Calculated properties

bilayer of GaSe-type GaInS2 (S-Ga-In-S from the bottom) on HfSe2 in AbC BccB stacking, stacking order: bottom → top, anions: uppercase, in-plane lattices: strained to match by HSE06 on r2SCAN+rVV10 geometries (remark: not checked against measurements) => calculated band gap 1.2 eV
Na/Ga co-substituted ZnO in the layered hexagonal phase, kept flat, with cation-site fractions of 4.17% and 4.17%, respectively, fully relaxed Zn44Na2Ga2O48 supercell, one special quasi-random structure by HSE06 on r2SCAN+rVV10 geometries (remark: this method missed its lab check) => calculated band gap (counting any defect levels) 2.6 eV
wurtzite AlN with Li on 2.08% of the cation sites and Hf on 4.17% of the cation sites, stress-free, one quasi-random Al45Hf2LiN48 cell, uniform polarization reversal through the layered hexagonal structure by HSE06 on r2SCAN+rVV10 geometries => calculated band gap (at the transition state) 4.4 eV
polar orthorhombic (Pca21) HfO2 with Gd on 12.5% of the cation sites and compensating vacancies on 3.12% of the O sites, clamped to the polar phase's (001) plane at 0% biaxial strain, in its own lowest orientation, one quasi-random Hf28Gd4O62 cell by HSE06 on r2SCAN+rVV10 geometries (remark: not checked against measurements; 4f levels left out) => calculated band gap (counting any defect levels) 5.4 eV
Ca/Hf co-substituted Al0.75Sc0.25N in the layered hexagonal phase, kept flat, with cation-site fractions of 8.33% and 8.33%, respectively, fully relaxed Al28Sc12Hf4Ca4N48 supercell, one special quasi-random structure by HSE06 on r2SCAN+rVV10 geometries (remark: this method missed its lab check) => calculated band gap (counting any defect levels) 2.5 eV
bilayer of WSiGeN4 (N-Si-N-W-N-Ge-N from the bottom) on WSiGeN4 (N-Ge-N-W-N-Si-N from the bottom) in AbBcBbA CbBaBbC stacking, registry given bottom first, anions in caps by HSE06 on r2SCAN+rVV10 geometries (remark: not checked against measurements) => calculated band gap 2.2 eV
non-polar orthorhombic Hf0.5Zr0.5O2 (space group Pbcn) co-doped with 6.25 cat.% Sr and 12.5 cat.% Ta, fully relaxed Hf13Zr13Ta4Sr2O64 supercell, one special quasi-random structure by HSE06 on r2SCAN+rVV10 geometries (remark: not checked against measurements) => calculated band gap (counting any defect levels) 5.3 eV
PtSSe (Se-Pt-S from the bottom) on SnS2 bilayer with both layers on AbC sites, stacking order: bottom → top, anions: uppercase, in-plane lattices: strained to match by DFT-LDA (remark: not checked against measurements) => calculated band gap 0.4 eV
wurtzite-type AlN with beryllium substituted on 25% and tin on 25% of the cation sites, fully relaxed Al24Be12Sn12N48 supercell, one special quasi-random structure by HSE06 on r2SCAN+rVV10 geometries (remark: this method missed its lab check) => calculated band gap (counting any defect levels) 2.9 eV
(Al, P)-codoped t-Hf0.5Zr0.5O2 (P42/nmc) with dopants on 6.25% and 6.25% of cation sites, respectively, fully relaxed Hf14Zr14Al2P2O64 supercell, one special quasi-random structure by DFT (r2SCAN) (remark: not checked against measurements; the tetragonal cell is distorted, and is tetragonal only on average) => calculated band gap (counting any defect levels) 4.6 eV
wurtzite-type AlN with magnesium substituted on 8.33% and titanium on 8.33% of the cation sites, (0001) film, -1% biaxial strain, Al40Mg4Ti4N48 SQS cell, homogeneous polarization switching via the h-BN-like structure by HSE06 on r2SCAN+rVV10 geometries => calculated band gap (at the transition state) 2.2 eV
Pr-substituted m-phase ZrO2 (P21/c) with a Pr cation fraction of 18.8% and a compensating O-vacancy fraction of 4.69%, fully relaxed Zr26Pr6O61 supercell, one special quasi-random structure by DFT-LDA (remark: not checked against measurements; 4f levels left out) => calculated band gap (counting any defect levels) 3.7 eV